DFT results

r²SCAN gives TiSi2 in Fddd (C54 structure, axes b < a < c, in shear on (011) along [01-1], other stresses relaxed) a bond distance r_Ti–Si (bond with the largest elongation, shear strain 0%) of 2.740 Å, a bond distance r_Ti–Si (bond with the largest elongation, shear strain 1.4%) of 2.754 Å, a bond distance r_Ti–Si (bond with the largest elongation, shear strain 3.5%) of 2.776 Å, a bond distance r_Ti–Si (bond with the largest elongation, shear strain 7%) of 2.815 Å, a bond distance r_Ti–Si (bond with the largest elongation, shear strain 10.5%) of 2.861 Å and a bond distance r_Ti–Si (bond with the largest elongation, shear strain 14%) of 2.913 Å.